{"compound": "zinc blende GeSi", "system": "vacancy–boron defect pair (VSi–BGe), an ordered alloy, charge -1, spin 1, about C3v symmetry, nucleus: Si with 4 Ge at 2.40 to 2.41 Å, 6.2 Å from the atom with the most spin, mean of 6 alike", "method": "HSE06", "remark": "the ground state is unsure; the isotropic part lacks core polarization", "smallest-magnitude principal value of the ²⁹Si hyperfine tensor [MHz]": -4.01, "middle principal silicon-29 HFC value by magnitude [MHz]": -4.15, "²⁹Si HF tensor principal value A_ii (largest in magnitude) [MHz]": -7.50}
{"compound": "amorphous InGaZnO4 with a low mass density of 5.24 g cm⁻³", "system": "O atom (neighbours Ga at 1.93 Å (which has 5 O), In at 2.15 Å (4 O), In at 2.19 Å (6 O), In at 2.21 Å (5 O); 3.16 Å from the defect) at an O vacancy (charge +1; the missing O was bonded to 1 In, 1 Ga and 1 Zn; nearest metals In at 2.3 Å, Zn at 2.6 Å, Zn at 2.8 Å, Ga at 2.9 Å and In at 3.1 Å)", "method": "HSE06 on r²SCAN geometries", "remark": "a learned potential made the glass; it may ionize in a larger cell; this form is never the stable one in HSE06", "s-like net spin within the atom's PAW radius [electrons]": 0.011, "p component of the local spin magnetization in the PAW sphere [electrons]": 0.043}
{"compound": "4H-SiC", "space_group": "P63mc", "system": "N on C's site next to interstitial N, 4H polytype, charge 0, Cs symmetry, local vibrational mode: the highest of 5, shared by the defect's N and N", "method": "RPBE at r²SCAN's lattice", "vibrational frequency in the harmonic approximation [cm⁻¹]": 1208}
{"compound": "dissociation of adsorbed Ti(NH3)F into adsorbed Ti(NH2)F and H on the N/Ti-terminated TiN(100) surface", "method": "rev-vdW-DF2", "d(N–H) at the transition state for the bond being cleaved [angstrom]": 1.34, "ν‡ (magnitude of the imaginary frequency, fixed slab) [cm⁻¹]": 1356, "q_ads(TS), net Bader charge [e]": 0.31, "zero-point energy correction to the forward activation energy [eV]": -0.16}
{"compound": "aqueous conversion of [Co(C2H7NO)(OH)(H2O)3]⁺ (octahedral, quartet, ligand bound by 1 alcohol OH and 1 amine N, protonated at coordinated alcohol O) to [Co(C2H7NO)(OH)(H2O)4]⁺ (octahedral, quartet, ligand bound by 1 amine N, protonated at alcohol O)", "system": "balanced by liquid water; ligand, in any protonation state: ethanolamine", "method": "ωB97M-V/SMD//B3LYP-D4 with no outer waters", "remark": "not checked against measurements", "ΔG° at 25 °C [kJ mol⁻¹]": 9.4}
{"compound": "the aqueous cleavage of the Si-Si bond of Si(OH)F-Si on an edge of a ten-atom cage cut from silicon and capped with H, as on a (100) face (a cluster model of silicon) by F⁻", "system": "3 further explicit waters, etchant at 1 mol/L, associative path", "method": "ωB97M-V/C-PCM//B3LYP-D4", "remark": "this method missed its lab check; the change with temperature is unreliable", "base-10 logarithm of the per-bond Eyring rate in s⁻¹ at 80 °C and an etchant concentration of 1 mol L⁻¹": 8.1}
{"compound": "blue gold (AuIn2)", "system": "r2SCAN-optimized geometry", "method": "HSE06", "Sharvin conductance per unit area through the (001) plane [×10¹⁵ S/m²]": 0.678, "Sharvin conductance per unit area through the (110) plane [×10¹⁵ S/m²]": 0.675, "Sharvin conductance per unit area through the (111) plane [×10¹⁵ S/m²]": 0.700}
{"compound": "loss of one H atom from adsorbed CH3C(C)NH2 to the Co(0001) surface, leaving CH2C(C)NH2* and H*", "method": "harmonic transition-state theory on r²SCAN+rVV10//rev-vdW-DF2", "remark": "the same calculation in rev-vdW-DF2 missed its lab check on barriers; the program warned about an electronic state", "base-10 logarithm of the forward reaction rate constant in s⁻¹ at 200 °C": 3.9, "base-10 logarithm of the forward reaction rate constant in s⁻¹ at 300 °C": 5.5, "base-10 logarithm of the forward reaction rate constant in s⁻¹ at 400 °C": 6.6, "log10 of the reverse rate constant in s⁻¹ at 300 °C, per site at unit coverages": 3.6}
{"compound": "W((CH3)3CN)/W(110)", "method": "rev-vdW-DF2", "remark": "a bond is so stretched that an adsorbate may be little more than its pieces; a ligand is bound by another atom than usual", "shortest tungsten-tungsten bond from adsorbate to surface [angstrom]": 2.45, "closest N(ads)–W(surf) contact [angstrom]": 2.08, "largest C-C bond length inside the adsorbate [angstrom]": 1.54, "internal C-N bond length of the adsorbate [angstrom]": 1.50}
{"compound": "silicon", "system": "cadmium substitutional (CdSi), charge 0, spin 1, about C3v symmetry, nucleus: Si with 4 Si at 2.36 Å, 5.84 Å from the atom with the most spin, mean of 6 alike", "method": "HSE06", "remark": "the ground state is unsure; the isotropic part lacks core polarization", "²⁹Si isotropic hf coupling (A_xx + A_yy + A_zz)/3 [MHz]": -3.02, "axial component b of the ²⁹Si hyperfine tensor (A∥ = a + 2b) [MHz]": -1.12}
{"compound": "gas-phase dissociation Hf(NMe2)2(NEtMe)⁺ → Hf(NMe2)2⁺ + NEtMe", "method": "ωB97M-V//ωB97X-D3(BJ)", "remark": "not checked against measurements", "energy of dissociation at 0 K [eV]": 4.30}
{"compound": "hydroxylated In2O3 (bixbyite) (111), 3.4 bridging OH/nm^2", "system": "reaction O-InMe2* + O → O-InMe(CH2)* + OH (hydrogen abstraction by a radical; following O-H* + InMe3 → O-InMe2* + CH4; the grafted In is bonded to one O and one OH of the surface), in-plane supercell area 1.78 nm²", "method": "HSE06-D3(BJ)//r²SCAN+rVV10", "remark": "not checked against measurements", "reaction energy after desorption of the gaseous product, relative to the separated reactants [eV]": -0.05}
{"compound": "third intermediate in the aqueous cleavage of the Si-O bond of Si(OSiH3)F2-OSiH3 (a cluster model of SiO2) by water (helped by acetic acid)", "system": "3 further explicit waters, etchant at 1 mol/L, associative path; at this point: adduct", "method": "B3LYP-D4/C-PCM", "interatomic distance r(Si-O) for the bond to the departing group [angstrom]": 1.909}
{"compound": "uncovered Ru(0001) vs. NH2/NH-terminated amorphous Si3N4 (4.3 and 4.3 per nm² respectively)", "system": "initial uptake of bis(ethylcyclopentadienyl)ruthenium after the inhibitor benzaldehyde (100 Pa; a full layer wherever it stays), precursor gas at 10 Pa", "method": "transition-state theory on r²SCAN+rVV10 (no better than guessing on published processes)", "remark": "this method missed its lab check on sticking probabilities; first steps on ideal surfaces, not a film's selectivity; one patch of a glass that a learned potential made; the slab has a lower form; this approach missed its lab check on selectivity; uptake on Ru(0001) is rough; uptake on Si3N4 is rough", "log10 of the uptake rate ratio of Ru(0001) to Si3N4 at 150 °C": 7.6, "log10 of the uptake rate ratio of Ru(0001) to Si3N4 at 250 °C": 6.1, "log10 of the uptake rate ratio of Ru(0001) to Si3N4 at 350 °C": 5.1}
{"compound": "hydroxylated m-ZrO2(-111) with 4.5 bridging OH/nm²", "system": "reaction O-H* + Ru(tmm)(CO)3 → O-Ru(CO)3(tmm·H)* (Ru(tmm)(CO)3 = tricarbonyl(trimethylenemethane)ruthenium) at a full inhibitor layer of bis(dimethylamino)dimethylsilane (bound by SiMe2(NMe2)2 + H* → SiC4H12N* + C2H7N; 2.3 per nm²), less one molecule per cell,, 1.33 nm² surface unit cell, gas-phase pressure of 10 Pa", "method": "transition-state theory on HSE06-D3(BJ)//r²SCAN+rVV10", "remark": "not checked against measurements; with estimated vibrations", "base-10 logarithm of the unimolecular rate constant from the adsorbed state in s⁻¹ at 250 °C": -1.1}
{"compound": "amorphous In-Ga-Zn oxide (In:Ga:Zn = 1:3:6)", "system": "O atom (bonded to 1 In, 1 Ga and 2 Zn; to 1 In, 1 Ga and 1 Zn without the defect; 3.38 Å from the defect) at interstitial H (charge -1; as H on metal; nearest metals Zn at 1.7 Å, In at 1.9 Å, Zn at 2.8 Å, Zn at 2.9 Å and Zn at 3.2 Å)", "method": "HSE06 on r²SCAN geometries", "remark": "such values missed their lab check; a learned potential made the glass; usually not the lowest form at this charge; the sign means little, as η is near 1", "¹⁷O quadrupole coupling constant (C_Q) [MHz]": -2.15}
{"compound": "dehydrated amorphous SiO2 with strained, exposed Si sites and 1.4 free OH/nm²", "system": "Hf atom (bonded to 4 Cl, and to O of the surface) of intact adsorbed HfCl4, θ = 0.69 nm⁻²", "method": "HSE06 ΔSCF on r²SCAN+rVV10 geometries", "remark": "its lab check passed, but had no case like this; one small patch, and a learned potential made the glass; the surface is metastable, as it has a lower form; its calibration, in a metal, may not carry over; at best metastable, as a reacted form is lower; less sure for a transition metal in a compound", "BE(Hf 4f7/2) relative to E_vac of the surface prior to adsorption (single-line experimental calibration) [eV]": 23.47}
{"compound": "the gas-phase protolysis MoCl5 + CH3OH → Mo(CH3O)Cl4 + HCl", "method": "transition-state theory with Eckart tunneling on CCSD(T)//ωB97X-D3(BJ)", "remark": "the same calculation in ωB97M-V missed its lab check on rates; its basis overbinds saddles with such heavy atoms, so the barrier is probably too low", "log₁₀[k_∞(100 °C)/(cm³ molec⁻¹ s⁻¹)]": -15.2, "log₁₀[k_∞(200 °C)/(cm³ molec⁻¹ s⁻¹)]": -15.0, "log₁₀[k_∞(300 °C)/(cm³ molec⁻¹ s⁻¹)]": -14.9, "log₁₀[k_∞(400 °C)/(cm³ molec⁻¹ s⁻¹)]": -14.7}
{"compound": "H2O on Cl-precovered Rh(111) (7.0 Cl/nm²)", "system": "slab cell with a surface area of 1.01 nm²", "method": "rev-vdW-DF2", "remark": "this method missed its lab check on clean surfaces", "E_ads (negative if bound) [eV]": -0.62, "change in E_ads with respect to the pristine surface (positive = less strongly bound) [eV]": -0.12}
{"compound": "gas-phase reaction MoO(OtBu)4 → MoO(OtBu)3 + OtBu", "method": "r²SCAN-D4//PBE0-D3(BJ)", "remark": "not checked against measurements", "bond dissociation energy at 298 K (as an enthalpy) [kJ mol⁻¹]": 254.6}
{"compound": "Si impurity at the Σ5 (310)[001] symmetric tilt grain boundary in face-centered cubic Cu", "system": "solute replacing Cu at 1.6 Å from the GB plane, coverage of 1 atom per 0.81 nm²", "method": "r2SCAN", "remark": "this method missed its lab check", "segregation energy relative to a substitutional site in bulk Cu (negative = favorable segregation) [eV]": -0.05}
{"compound": "wurtzite GaN with Mg on 16.7% of the cation sites and Hf on 16.7% of the cation sites", "system": "(0001) film at +2% biaxial strain, one quasi-random Ga32Mg8Hf8N48 cell, single domain", "method": "PBEsol", "remark": "the same calculation in r2SCAN+rVV10 missed its lab check", "d33,f (clamped film, out-of-plane) [pm/V]": 11.89}
{"compound": "the gas-phase dissociative electron attachment e⁻ + AlH(OMe)2 → AlH(OMe)⁻ + OCH3", "method": "PBE0-D3(BJ)//ωB97X-D3(BJ)", "remark": "not checked against measurements", "thermochemical threshold E_th(0 K) [eV]": 3.55}
{"compound": "reaction MoCl(NH2)(g) + e⁻ → Mo(NH2)⁺(g) + Cl⁻(g) + e⁻", "method": "CCSD(T)//ωB97X-D3(BJ)", "remark": "not checked against measurements", "thermochemical threshold E_th(0 K) [eV]": 7.66}
{"compound": "electron-induced loss of a singly charged fluorine cation from gas-phase SiHF2Br leaving neutral SiHFBr and 2 free electrons", "method": "r²SCAN-D4//ωB97X-D3(BJ)", "remark": "not checked against measurements", "thermochemical threshold E_th(0 K) [eV]": 24.11}
{"compound": "an adlayer of acac on Al-terminated RuAl(100)", "system": "1.07 nm² cell, acac: acetylacetonate", "method": "rev-vdW-DF2", "remark": "at best metastable in rev-vdW-DF2", "Φ at 4.7 adsorbates per nm² [eV]": 3.67, "adsorbate Bader charge, averaged over the adlayer, at 4.7 adsorbates/nm² [e]": -1.05}
{"compound": "gas-phase NH2⁺ formation via e⁻ + Si(NH2)2 → Si(NH2) + NH2⁺ + 2e⁻", "method": "CCSD(T)//ωB97X-D3(BJ)", "remark": "not checked against measurements", "thermochemical threshold E_th(0 K) [eV]": 15.38}
{"compound": "gaseous Mo(N2)⁻", "system": "anion of: (dinitrogen)molybdenum", "method": "ωB97M-V//ωB97X-D3(BJ)", "ground-state 2S + 1 value": 6}
{"compound": "the gas-phase dissociative electron attachment e⁻ + InMe(NEt2) → In(NEt2)⁻ + CH3", "method": "B2GP-PLYP-D3(BJ)//ωB97X-D3(BJ)", "remark": "not checked against measurements", "thermochemical threshold E_th(0 K) [eV]": 0.60}
{"compound": "NiF⁻ formation by electron attachment to gas-phase NiHF with loss of a neutral hydrogen atom", "method": "r²SCAN-D4//ωB97X-D3(BJ)", "remark": "not checked against measurements; a ground state's spin is unsure", "thermochemical threshold E_th(0 K) [eV]": 1.33}
{"compound": "CaF2", "space_group": "Fm-3m", "system": "interstitial Ni", "method": "r²SCAN with HSE06 band edges", "remark": "a lower state may be missing; an unsure finite-size correction", "zero-phonon line energy E_ZPL for capture of an electron by the defect with charge +2 [eV]": 4.88, "relaxation energy E_rel (electron capture, initial charge +2) [eV]": 2.04, "mean phonon energy of the q → q − 1 electron-capture transition with q = +2 [meV]": 47, "lower-bound Huang-Rhys factor for capture of an electron by the defect with charge +2": 43.4, "classical NMP barrier (e⁻ capture, initial charge state +2) [eV]": 0.98, "photoluminescence linewidth at 300 K for recombination of a conduction-band electron with the defect in charge state +2 [eV]": 0.86}
{"compound": "copper dialuminide", "space_group": "I4/mcm, #140", "system": "(100) slab, outer planes as cut: Cu2/Al2/Al2/Cu2 at depths of 0.0/1.0/2.1/3.0 Å, axes: 6.0 × 6.0 × 4.9 Å", "method": "RPBE//rev-vdW-DF2", "remark": "not checked against measurements", "work function φ [eV]": 4.18}